Computed values

We ran RPBE on an individual Pd adatom at the Al(111) B-step with triangular microfacets (remark: the adatom is metastable, as it's lower once it enters or rearranges the surface) and found that its energy at the step's foot relative to the terrace is -0.750 eV.

When an individual Pd adatom at the Au(111) B-step with triangular microfacets is calculated with PBEsol, the energy at the step's foot relative to the terrace is -0.836 eV.

We ran RPBE on an individual Ir adatom at the Ag(111) B-step with triangular microfacets (remark: the adatom is metastable, as it's lower once it enters or rearranges the surface; functionals disagree on its spin) and found that its energy at the step's foot relative to the terrace is -0.828 eV.